Computed values

compound  symmetry  case  functional  remark  equilibrium Ea for C-vacancy-assisted diffusion from the ground-state site, W-rich [eV]  equilibrium Ea for C-vacancy-assisted diffusion from the ground-state site, C-rich [eV]
WC  P-6m2  dissolved Fe, rich limits set by the pure elements or spontaneous vacancies, ignoring other compounds  RPBE on r²SCAN geometries  the same calculation in r2SCAN missed its lab check; this route is in doubt  7.57  8.79